Calculated properties

crystal & space group & system & functional & remark & result \\
\hline
an isolated pair of neutral Nb and Os atoms & - & lowest electronic state found, relative to the separate atoms & scalar-relativistic r2SCAN & not checked against measurements; lacks spin-orbit coupling, which matters here & interaction energy (1.8 Å apart) -3.613 eV; interaction energy (2 Å apart) -5.008 eV \\
the gas-phase dissociative ionization e⁻ + IrH(PF3)2 → Ir(PF3)2 + H⁺ + 2 e⁻ & - & - & B2GP-PLYP-D3(BJ)//ωB97X-D3(BJ) & not checked against measurements & thermochemical threshold energy at 0 K 16.71 eV \\
dissociative electron ionisation of an isolated ScI molecule (products: Sc, I⁺, 2 e⁻) & - & - & r2SCAN-D4//ωB97X-D3(BJ) & not checked against measurements; includes a large, rough spin-orbit shift; a ground state's spin is unsure & thermochemical threshold energy at 0 K 13.94 eV \\
non-crystalline InGaZnO$_4$ formed by cooling at 270 kelvin per picosecond & - & In atom (bonded to 5 O; to 6 O without the defect; 2.36 Å from the defect) at an O vacancy (charge +2; the missing O was bonded to 2 In and 2 Zn; nearest metals In at 2.4 Å, Zn at 2.4 Å, In at 2.4 Å, Zn at 2.5 Å and Zn at 3.2 Å) & LAK on r2SCAN geometries & such values missed their lab check, which had only other elements; a learned potential made the glass & quadrupole coupling C_Q of ¹¹⁵In -286 MHz \\
Si & - & substitutional manganese, charge -2, spin 5/2, about Td symmetry, nucleus: Si with 4 Si at 2.33 to 2.36 Å, 3.87 Å from the atom with the most spin, mean of 12 alike & r2SCAN on HSE06 geometries & - & net spin on the atom (in its Voronoi cell) 0.019 electrons \\
β-Si3N4 & P63/m & O on N's site next to O on N's site, charge 0, on the N site with 3 Si at 1.73 to 1.74 Å & r²SCAN & such values missed their lab check & initial-state N 1s binding-energy shift from the perfect crystal (one atom 3.3 Å from the defect's centre) -0.12 eV; initial-state N 1s binding-energy shift from the perfect crystal (one atom 3.5 Å from the defect's centre) 0.10 eV; initial-state N 1s binding-energy shift from the perfect crystal (one atom 3.6 Å from the defect's centre) 0.08 eV; initial-state N 1s binding-energy shift from the perfect crystal (one atom 3.9 Å from the defect's centre, the lower in value of 2 sorts there) -0.12 eV; initial-state N 1s binding-energy shift from the perfect crystal (one atom 3.9 Å from the defect's centre, the higher in value of 2 sorts there) 0.34 eV; initial-state N 1s binding-energy shift from the perfect crystal (one atom 4.5 Å from the defect's centre) -0.23 eV \\
perovskite-phase TbScO$_3$ & - & space group Pnma, zero stress, pseudocubic axes with a ≤ b ≤ c & r2SCAN+rVV10 & - & lattice constant a 3.938 Å; lattice constant b 3.938 Å; lattice constant c 3.942 Å; volume per formula unit 61.06 Å³ \\
the aqueous equilibrium [Ru(H2O)6]³⁺ + C8H4O4²⁻ ⇌ [Ru(C8H5O4)(OH)(H2O)4]⁺ + H2O & - & ligand, in any protonation state: phthalate & r2SCAN-D4/SMD//B3LYP-D4 with no outer waters & the same calculation in ωB97M-V/SMD missed its lab check; the method's mean absolute error on like measurements is 8.8 log units & log10 of the binding constant at 25 °C 27.6 \\